HISS gives an In monovacancy adjacent to a Ga-on-Zn antisite defect in InGaZnO4 (P2/m) (with its cations ordered, on the In site with 6 O neighbours at a mean 2.19 Å, net spin 1 μB at charge +1 and 2 μB at charge 0, in a metastable form at charge +1) (remark: may be a broken-symmetry spin state; one charge is never the lowest (negative U); the same atoms are lower as another defect; such values missed their lab check) a vertical emission energy if radiative (electron capture at charge +1) of 1.38 eV and a vertical photoionization energy (hole release from charge +1) of 2.67 eV. HSE06 band edges on the r2SCAN+rVV10 line-up gives a shorted capacitor of wurtzite Al0.67Sc0.33N (0001) between Mo(110) electrodes (8 cation planes thick, ordered alloy with zigzag chains of the rarer cation, at -2% biaxial strain, bcc Mo strained to fit the film, abrupt single-domain model) (remark: this method missed its lab check; the electrode is strained by up to 6.3%) an electron barrier (interface that the polarization points away from) of 1.43 eV, an electron barrier (interface that the polarization points toward) of 2.08 eV, a hole barrier (interface that the polarization points away from) of 3.11 eV and a hole barrier (interface that the polarization points toward) of 2.46 eV. r2SCAN+rVV10//rev-vdW-DF2 predicts that Si2H6(ads) → 2 SiH3(ads) on Ru(0001) with 5.9 preadsorbed Cl atoms per nm² (1.02 nm² cell) (remark: the same calculation in rev-vdW-DF2 missed its lab check on clean surfaces' barriers; the barrier may be too low, as DFT didn't follow the whole path) has a reverse activation barrier from the separately adsorbed products of 1.43 eV and an energy of the transition state relative to the gas-phase reactant of -2.70 eV. LAK on r2SCAN geometries gives an O atom (of a hydroxyl; neighbours In at 2.08 Å (which has 4 O), In at 2.31 Å (5 O); H at 0.968 Å; 0.97 Å from the defect) at interstitial H (charge -1; as a hydroxyl; nearest metals In at 2.7 Å, In at 2.8 Å, In at 2.9 Å, In at 3.2 Å and In at 3.7 Å) in In2O3 in the amorphous phase (remark: such values missed their lab check; a learned potential made the glass; metals trap two of the electrons, and in HSE06 such forms are almost never as stable as charge +1) a quadrupole coupling C_Q of ¹⁷O of -6.51 MHz and a field-gradient asymmetry η of 0.51. G0W0@ωB97X-D3(BJ)//ωB97X-D3(BJ) gives gaseous CMe2 (name: dimethylcarbon) (remark: not checked against measurements; a ground state's spin is unsure) a binding energy of occupied level 7 (counted from the highest, with levels of like energy grouped) of 23.0 eV and a binding energy of occupied level 8 (counted from the highest, with levels of like energy grouped) of 25.5 eV. DFT (PBEsol) gives the W_Ni substitution at the CSL Σ5 (310)[001] symmetric tilt boundary in CaF2-structured NiSi2 (one solute atom per 0.92 nm²) (remark: not checked against measurements; may depend strongly on the coverage; the fracture surfaces are metastable; the cut leaves faces that lie above the crystal's plain ones) a Rice-Wang change in the work of separation per solute atom (negative if embrittling) (solute left where the cleavage finds it) of 0.45 eV. LAK on r2SCAN geometries predicts that a Ga atom (bonded to 4 O at 1.83 to 1.87 Å) in a-In–Ga–Zn–O with cation ratio In:Ga:Zn = 1:3:6 (defect-free, quenched sample 5) (remark: such values missed their lab check; a learned potential made the glass) has a quadrupole coupling C_Q of ⁷¹Ga of -12.8 MHz. DFT (PBEsol) gives F diffusion along the Σ9 (221)[1-10] symmetric tilt grain boundary in fcc Rh (remark: the same calculation in r2SCAN missed its lab check) a segregation energy from its most stable site in bulk Rh (negative if bound) of -1.27 eV. RPBE gives an ordinary Si-O bond near the interface of HfSiO4 with Si(001) (0.1 Å into the Si from interface 1, the upper (001) face of Si against HfSiO4, total charge 0, reaction: Si-O + H2 → Si-H + H-O) (remark: one path at one site in one model; not checked against measurements) a forward barrier of 2.13 eV, a reverse barrier of 1.03 eV and a reaction energy (final less initial state) of 1.10 eV. r2SCAN+rVV10 gives the band of the bend of OH bonded to Si (the lower in wavenumber of 2 such; 10 modes per cell) at the reacting site before the step O-H* + HfCl4 → O-HfCl3* + HCl on 4H-SiC(0001) with 1 ML of OH atop the surface Si atoms (1.0 nm² cell) (remark: an idealized termination) a harmonic wavenumber of the band's lowest mode of 985 cm-1 and a harmonic wavenumber of the band's highest mode of 1019 cm-1. rev-vdW-DF2 predicts that the reaction ZrCp2Cl2* + AlI3* → ZrCp2Cl* + AlClI3* on Al-terminated D023-ZrAl3(110) (remark: this method missed its lab check; a lower minimum lies just before the saddle; only an estimate, as no saddle converged; further bonds break past the saddle; the top lies below the separated reactants or products) has an activation barrier from the separately adsorbed reactants of 0.46 eV. r2SCAN meta-GGA gives a Zn atom (bonded to 4 O; 3.61 Å from the defect) at interstitial H (charge +1; as a hydroxyl; nearest metals Zn at 2.4 Å, Zn at 2.4 Å, Zn at 2.6 Å, In at 2.6 Å and In at 2.9 Å) in amorphous In-Zn mixed oxide with a molar In-to-Zn ratio of 1:3 (remark: such values missed their lab check; a learned potential made the glass) a quadrupole coupling C_Q of ⁶⁷Zn of 23.3 MHz and a field-gradient asymmetry η of 0.29. rev-vdW-DF2 gives an ordered monolayer of the phosphonic acid C2H7O3P (R-PO(OH)2 → RPO3H* + ½ H2, R = ethyl) on bare (111)-oriented silver surface (4.63 molecules per nm², 1 per cell) (remark: this kind of calculation missed its lab check) a monolayer thickness (from the uncoated surface's top atom to the molecules', not counting H) of 5.1 Å. HSE06 hybrid DFT predicts that Re on the Ti site in tetragonal SrTiO3 (charge +2, spin 1/2, about C1 symmetry, nucleus: Sr with 12 O at 2.64 to 2.94 Å, 3.43 Å from the atom with the most spin) (remark: some of the distortion may be the host's own; the isotropic part lacks core polarization) has an isotropic ⁸⁷Sr hyperfine coupling a of -0.51 MHz and an axial ⁸⁷Sr hyperfine coupling b (A∥ = a + 2b) of -0.13 MHz. r2SCAN+rVV10 predicts that one Nb atom on free-standing monolayer 1H-WS2 with O in place of one S of the upper face (at the transition state for passing through) has a height above the sheet's mid-plane of -0.74 Å, a Bader charge of Nb of 1.42 e, a Hirshfeld moment of Nb of 0.22 μB, a net spin moment of 1 μB, a shortest Nb-O distance of 2.02 Å and a shortest Nb-S distance of 2.30 Å. r2SCAN on HSE06 geometries gives N on O's site next to N on O's site in θ-Al2O3 (C2/m) (charge -1, spin 1/2, on the O site with 3 Al at a mean 1.79 Å and the O site with 3 Al at a mean 1.79 Å, about C2h symmetry, nucleus: O with 3 Al at 1.74 to 1.87 Å, 2.94 Å from the atom with the most spin, mean of 4 alike) (remark: this charge is never the stable one) a quadrupole coupling eQVzz/h of ¹⁷O of 3.76 MHz and a net spin on the atom (in its Voronoi cell) of -0.001 electrons. HSE06 hybrid DFT predicts that H in an interstitial position adjacent to Mg on the Al site in wurtzite AlN (P6_3mc) (charge +1, spin 1/2, about Cs symmetry, nucleus: N with 4 Al at 1.88 to 1.90 Å, 2.93 Å from the atom with the most spin) has a net p spin on the atom (in its PAW sphere) of 0.047 electrons. PBEsol on HSE06 geometries gives an O monovacancy adjacent to W on the Hf site in monoclinic HfO2 (charge +1, spin 1/2, on the O site with 4 Hf at a mean 2.20 Å, about C1 symmetry, nucleus: O with 1 W at 1.94 Å and 2 Hf at 2.13 to 2.16 Å, 1.94 Å from the atom with the most spin) (remark: the sign means little, as η is near 1) a quadrupole coupling eQVzz/h of ¹⁷O of 2.23 MHz. r2SCAN meta-GGA predicts that a Zn atom (bonded to 4 O; 3.64 Å from the defect) at an O vacancy (charge 0; the missing O was bonded to 1 Ga and 3 Zn; nearest metals Ga at 1.6 Å, Zn at 1.7 Å, Zn at 1.9 Å, Zn at 2.4 Å and Zn at 3.4 Å) in a-In–Ga–Zn–O with cation ratio In:Ga:Zn = 2:1:3 (remark: such values missed their lab check; a learned potential made the glass) has a quadrupole coupling C_Q of ⁶⁷Zn of 18.8 MHz and a field-gradient asymmetry η of 0.71. HSE06 hybrid DFT gives Hf on the Si site adjacent to F on the O site in alpha-quartz SiO2 (net spin 1 μB at charge 0 and 0 μB at charge -1, in a metastable form at charge -1) (remark: it has rearranged away from the named sites; one charge is never the lowest (negative U); such energies were too low in their lab check) a vertical emission energy if radiative (electron capture at charge 0) of 1.14 eV, a vertical photoionization energy (electron release from charge -1) of 5.01 eV, a vertical emission energy if radiative (hole capture at charge -1) of 2.81 eV and a vertical photoionization energy (hole release from charge 0) of 6.69 eV. r2SCAN meta-GGA predicts that interstitial H near the interface of Al2O3 on Si(001) (0.0 Å into the amorphous Al2O3 from interface 2, the lower (001) face of Si against Al2O3, bonded to 1 Si at charge +1, bonded to 1 Si at charge -1) (remark: one site in one model; its rebonding leaves an atom further out short of a bond; the same calculation in HSE06 missed its lab check) has an effective correlation energy U (charge 0) of -1.47 eV. HSE06 hybrid DFT gives an As vacancy near the interface of pseudomorphic In0.5Ga0.5As on InP(001) (3.7 Å into the In0.5Ga0.5As from interface 1, at a site bonded to 2 Ga + 2 In) (remark: one site in one model; one charge is only metastable; the defect moves or rebonds away from this site; not converged with the cell's size; this method missed its lab check) a transition level above valence band of In0.5Ga0.5As (-1/-3) of 1.06 eV, a transition level below conduction band of In0.5Ga0.5As (-1/-3) of -0.54 eV, a transition level above valence band of InP (-1/-3) of 1.52 eV, a transition level below conduction band of InP (-1/-3) of -0.20 eV, a transition level above valence band of In0.5Ga0.5As (-2/-3) of 0.94 eV and a transition level below conduction band of In0.5Ga0.5As (-2/-3) of -0.43 eV. HSE06 hybrid DFT predicts that a native O interstitial adjacent to In on the Ga site in beta-Ga2O3 (charge -1, spin 1/2, on the Ga site with 6 O at a mean 2.00 Å, about C1 symmetry, nucleus: O with 3 Ga at 1.86 to 1.92 Å, 2.15 Å from the atom with the most spin) (remark: this charge is never the stable one) has a principal ¹⁷O hyperfine value (smallest in size) of -27.4 MHz, a principal ¹⁷O hyperfine value (middle in size) of -28.2 MHz, a principal ¹⁷O hyperfine value (largest in size) of -117 MHz and a core-polarization part of the isotropic ¹⁷O hyperfine coupling of 24.8 MHz. rev-vdW-DF2 predicts that Al(Me-amd)(CH3)2/Ni(111) (Me-amd: N,N'-dimethylacetamidinate) (remark: this method missed its lab check on binding energies) has a harmonic free energy of adsorption at 10 Pa (200 °C) of -0.16 eV and a harmonic free energy of adsorption at 10 Pa (300 °C) of 0.18 eV.